Calculated properties

Calculations on an In dangling bond (backed by two As and one O) near the interface of Al2O3 on In-terminated InAs(001) (0.5 Å into the InAs from interface 2, the lower cation-terminated (001) face of InAs against Al2O3) with TASK (remark: one site in one model; one charge is only metastable; a nearby site is lower; a lower state of another sort isn't counted; the same calculation in HSE06 failed its lab check on Si and SiC) yield an energy of the +1/0 transition level relative to the valence-band edge of InAs of 1.01 eV.